[DFT-PBEsol] Br3FrMn (P63/mmc) (remark: not the ground state): lowest optical phonon at the zone centre (negative if imaginary) = 27.12 cm⁻¹
[DFT-PBEsol] MoPt4 (I4/m): lowest optical phonon at the zone centre (negative if imaginary) = 118.8 cm⁻¹
[DFT-PBEsol] Rh5V4 (I4/mmm): lowest optical phonon at the zone centre (negative if imaginary) = 89.79 cm⁻¹
[MACE-MPA-0+D3(BJ) (machine-learned potential)] ordered In0.5Al0.5Cl3 (C2): lowest optical phonon at the zone centre (negative if imaginary) = 79.72 cm⁻¹
[DFT-PBEsol] Al4CuNi2 (R-3m): lowest optical phonon at the zone centre (negative if imaginary) = 124.7 cm⁻¹
[DFT-PBEsol] Ge2Hf2Ru (P4/mbm): lowest optical phonon at the zone centre (negative if imaginary) = -52.76 cm⁻¹
[PET-OMat-S (machine-learned potential)] NScTi (Pnma): lowest optical phonon at the zone centre (negative if imaginary) = -75.27 cm⁻¹
[SevenNet-0 (machine-learned potential)] Co5Mn6Pt (Immm): lowest optical phonon at the zone centre (negative if imaginary) = 53.09 cm⁻¹
[DFT-PBEsol] Al4CoRh5 (P4/mmm): lowest optical phonon at the zone centre (negative if imaginary) = 78.33 cm⁻¹
[MEAM (force field)] Co6Pd (R-3m): lowest optical phonon at the zone centre (negative if imaginary) = 64.42 cm⁻¹
[MACE-MPA-0 (machine-learned potential)] Fe2Co2Al (R-3m): lowest optical phonon at the zone centre (negative if imaginary) = 180.4 cm⁻¹
[PET-OMat-S (machine-learned potential)] GeTiV (I4/mmm): lowest optical phonon at the zone centre (negative if imaginary) = 120.1 cm⁻¹
[DFT-PBEsol] Ta2NbP3 (R32): lowest optical phonon at the zone centre (negative if imaginary) = 147.2 cm⁻¹
[DFT-PBEsol] Ba2IrO3 (Immm): lowest optical phonon at the zone centre (negative if imaginary) = 83.10 cm⁻¹
[DFT-PBEsol] TiTaMoRh (F-43m): lowest optical phonon at the zone centre (negative if imaginary) = 173.3 cm⁻¹
[DFT-PBEsol] BaGeNi (P4/nmm): lowest optical phonon at the zone centre (negative if imaginary) = 49.51 cm⁻¹
[PET-OMat-S+D3(BJ) (machine-learned potential)] HfSSe3Zr (Cm): lowest optical phonon at the zone centre (negative if imaginary) = 63.88 cm⁻¹
[DFT-PBEsol] CsH6KSi (F-43m): lowest optical phonon at the zone centre (negative if imaginary) = 84.85 cm⁻¹
[MACE-MPA-0 (machine-learned potential)] Au8V (I4/mmm) (remark: not the ground state): lowest optical phonon at the zone centre (negative if imaginary) = 47.18 cm⁻¹
[DFT-PBEsol] InNiSb (F-43m): lowest optical phonon at the zone centre (negative if imaginary) = 142.9 cm⁻¹
[EAM (force field)] AlCo2Zr2 (Immm): lowest optical phonon at the zone centre (negative if imaginary) = 38.68 cm⁻¹
[DFT-PBEsol] CoCuPt (P4mm): lowest optical phonon at the zone centre (negative if imaginary) = 68.98 cm⁻¹
[DFT-PBEsol] AuInSe3Sn (Cmcm): lowest optical phonon at the zone centre (negative if imaginary) = 18.87 cm⁻¹
[DFT-PBEsol] Hg2Zn3Te5 (Cm): lowest optical phonon at the zone centre (negative if imaginary) = 23.30 cm⁻¹